| compound | symmetry | theory | result |
|---|---|---|---|
| Ni$_7$PtCoFe$_3$ | Pmm2 | optB86b-vdW | electronic DOS in a window of about ±0.4 eV centered on the Fermi energy 0.895 states/eV per atom; spin polarisation in the vicinity of the Fermi level -57.39 %; maximum spin magnetic moment on a single atom 2.889 μ_B |
| GaSiGe$_2$C$_3$N | Pm | PET-MAD-S 1.6+D3(BJ) (machine-learned potential) | ΔE$_f$ -0.07 eV per atom |
| CoCr | R$\bar{3}$m | LDA | electronic DOS in a window of about ±0.2 eV centered on the Fermi energy 1.250 states/eV per atom; average electron speed at the Fermi level 3.515 10⁵ m/s |
| Sr2AsBr | R-3m | BEEF-vdW | elastic stiffness constant C$_{13}$ 14.76 GPa; elastic stiffness constant C$_{33}$ 39.09 GPa; elastic stiffness constant C$_{44}$ 15.24 GPa; Hill-averaged Poisson ratio 0.236; longitudinal sound velocity v$_l$ (polycrystalline) 3.530 km s⁻¹; polycrystalline transverse sound velocity 2.074 km s⁻¹ |